First-principles data

HfCo₆Zn₅ (Cmmm, #65) | MACE-MPA-0 (machine-learned potential) (remark: without LO-TO splitting) | highest phonon wavenumber at q = 0 (without LO–TO splitting) 254 1/cm
Y₂TeS (R3m, #160) | MACE-MPA-0 (machine-learned potential) (remark: without LO-TO splitting) | highest phonon wavenumber at q = 0 (without LO–TO splitting) 264 1/cm
TlTaF₆ (Fm-3m, #225) | SevenNet-l3i5 (machine-learned potential) (remark: without LO-TO splitting) | highest phonon wavenumber at q = 0 (without LO–TO splitting) 674 1/cm
Fe2Pt3Ni (P4/mmm) | DFT (PBEsol) (remark: without LO-TO splitting) | highest phonon wavenumber at q = 0 (without LO–TO splitting) 266 1/cm
PbCd₂Se₃ (C2/c, #15) | DFT (PBEsol) (remark: without LO-TO splitting) | highest phonon wavenumber at q = 0 (without LO–TO splitting) 163 1/cm
MgAg₂GeO₄ (I-4, #82) | DFT (PBEsol) (remark: without LO-TO splitting) | highest phonon wavenumber at q = 0 (without LO–TO splitting) 737 1/cm
NaBa₂RuO₆ (Fm-3m, #225) | SevenNet-l3i5 (machine-learned potential) (remark: without LO-TO splitting) | highest phonon wavenumber at q = 0 (without LO–TO splitting) 658 1/cm
La₂NiGa₆ (Fm-3m, #225) | SevenNet-0 (machine-learned potential) (remark: without LO-TO splitting) | highest phonon wavenumber at q = 0 (without LO–TO splitting) 218 1/cm
ScZn2 (P6/mmm) | PET-OMAD-S (machine-learned potential) (remark: without LO-TO splitting) | highest phonon wavenumber at q = 0 (without LO–TO splitting) 226 1/cm
La₃Zn₂Al (P4/mmm, #123) | PET-OMat-S (machine-learned potential) (remark: without LO-TO splitting) | highest phonon wavenumber at q = 0 (without LO–TO splitting) 202 1/cm
RhPt₂Cu₈ (C2/m, #12) | DFT (PBEsol) (remark: without LO-TO splitting) | highest phonon wavenumber at q = 0 (without LO–TO splitting) 243 1/cm
KAuCl₂ (P6₃/mmc, #194) | DFT (PBEsol) (remark: without LO-TO splitting) | highest phonon wavenumber at q = 0 (without LO–TO splitting) 364 1/cm
FePt2Zn (P4/mmm) | DFT (r2SCAN) (remark: without LO-TO splitting) | highest phonon wavenumber at q = 0 (without LO–TO splitting) 258 1/cm
Ti₅AlPb₂ (I4/mcm, #140) | EAM (force field) (remark: doubtful: it relaxed to a cell whose proportions differ from the given one's by over 8%; without LO-TO splitting) | highest phonon wavenumber at q = 0 (without LO–TO splitting) 348 1/cm
TiPd₂Au₄ (C2/m, #12) | DFT (PBEsol) (remark: without LO-TO splitting) | highest phonon wavenumber at q = 0 (without LO–TO splitting) 225 1/cm
Pt₅PdGe₂Si (Amm2, #38) | DFT (PBEsol) (remark: without LO-TO splitting) | highest phonon wavenumber at q = 0 (without LO–TO splitting) 344 1/cm
Hf₂Se₃ (P2₁/m, #11) | DFT (PBEsol) (remark: without LO-TO splitting) | highest phonon wavenumber at q = 0 (without LO–TO splitting) 234 1/cm
Sr₃CaZn₂ (P4/mmm, #123) | DFT (PBEsol) (remark: without LO-TO splitting) | highest phonon wavenumber at q = 0 (without LO–TO splitting) 131 1/cm
Mg₄Sc₅Rh (P4/mmm, #123) | DFT (PBEsol) (remark: without LO-TO splitting) | highest phonon wavenumber at q = 0 (without LO–TO splitting) 277 1/cm
Rh₂AgSi (P4/mmm, #123) | DFT (PBEsol) (remark: without LO-TO splitting) | highest phonon wavenumber at q = 0 (without LO–TO splitting) 372 1/cm
ZrNb₂CN₂ (P-3m1, #164) | PET-OMat-S (machine-learned potential) (remark: without LO-TO splitting) | highest phonon wavenumber at q = 0 (without LO–TO splitting) 616 1/cm
V₂AgO₆ (P-1, #2) | DFT (PBEsol) (remark: without LO-TO splitting) | highest phonon wavenumber at q = 0 (without LO–TO splitting) 919 1/cm
Ag₂HgGeS₂Te₂ (Fmm2, #42) | DFT (PBEsol) (remark: without LO-TO splitting) | highest phonon wavenumber at q = 0 (without LO–TO splitting) 318 1/cm
Y₃RhNi (P2₁/m, #11) | DFT (PBEsol) (remark: without LO-TO splitting) | highest phonon wavenumber at q = 0 (without LO–TO splitting) 231 1/cm
SrRuSn₃ (I4mm, #107) | DFT (PBEsol) (remark: without LO-TO splitting) | highest phonon wavenumber at q = 0 (without LO–TO splitting) 237 1/cm
WMoS₃Te (Cm, #8) | PET-MAD-S 1.6+D3(BJ) (machine-learned potential) (remark: without LO-TO splitting) | highest phonon wavenumber at q = 0 (without LO–TO splitting) 410 1/cm
CoNi₄ (R-3m, #166) | SevenNet-0 (machine-learned potential) (remark: without LO-TO splitting) | highest phonon wavenumber at q = 0 (without LO–TO splitting) 297 1/cm
BaAgGaGe₂ (I-4m2, #119) | DFT (PBEsol) (remark: without LO-TO splitting) | highest phonon wavenumber at q = 0 (without LO–TO splitting) 205 1/cm
Ca₂Bi₃ (C2/m, #12) | PET-OMat-S (machine-learned potential) (remark: without LO-TO splitting) | highest phonon wavenumber at q = 0 (without LO–TO splitting) 163 1/cm
Ti₄GaAlN₂ (P-6m2, #187) | DFT (PBEsol) (remark: without LO-TO splitting) | highest phonon wavenumber at q = 0 (without LO–TO splitting) 617 1/cm
MnFe₂PtNi₂ (P4mm, #99) | DFT (PBEsol) (remark: not the ground state; without LO-TO splitting) | highest phonon wavenumber at q = 0 (without LO–TO splitting) 283 1/cm
Ti3Co5Al2 (P4/mmm) | SevenNet-0 (machine-learned potential) (remark: without LO-TO splitting) | highest phonon wavenumber at q = 0 (without LO–TO splitting) 308 1/cm